Computed values

Q: What does r2SCAN give for ordered W0.375Mo0.625 in Amm2, no. 38?
A: The L* value is 80, the color coordinate a* is 1, the b* is 0.00 and the C*ab is 1.